Task: estimate the PBEsol on HSE06 geometries result for a vacancy–vacancy defect pair (v(Si)–v(Ge)) in zinc-blende Si0.5Ge0.5 (an ordered alloy, charge +1, spin 1/2, about Cs symmetry, nucleus: Ge with 4 Si at 2.38 to 2.44 Å, 5.97 Å from the atom with the most spin, mean of 2 alike) (remark: the isotropic part lacks core polarization).
Answer: ⁷³Ge Fermi contact hyperfine interaction -7.61 MHz and ⁷³Ge axial hyperfine parameter b (defined by A∥ = a + 2b) -1.27 MHz

Q: What does DD-PBE0 on HSE06 geometries give for substitutional N on the O site (N(O)) in rutile GeO2 (P42/mnm) (charge 0, spin 1/2, about C2v symmetry, nucleus: Ge with 5 O at 1.86 to 1.92 Å and 1 N at 1.91 Å, 1.91 Å from the atom with the most spin, mean of 2 alike) (remark: the isotropic part lacks core polarization)?
A: The ⁷³Ge Fermi contact hyperfine interaction is 19.1 MHz and the ⁷³Ge axial hyperfine parameter b (defined by A∥ = a + 2b) is 0.49 MHz.

Task: estimate the PBEsol on HSE06 geometries result for a monovacancy (v(Ge)) in diamond-cubic Ge (at the measured lattice, charge -3, spin 1/2, about C1 symmetry, nucleus: Ge with 4 Ge at 2.46 to 2.54 Å, 5.57 Å from the atom with the most spin) (remark: probably depends on the cell's size; sensitive to the k-mesh; rough, as it's sensitive to the k-mesh; the isotropic part lacks core polarization).
Answer: ⁷³Ge Fermi contact hyperfine interaction -18.1 MHz and ⁷³Ge axial hyperfine parameter b (defined by A∥ = a + 2b) -2.48 MHz